First-principles data

Mg2SiGe2 (space group R3m) / LDA (remark: doubtful: it includes the strain energy of another functional's geometry) / energy of formation 0.30 eV per atom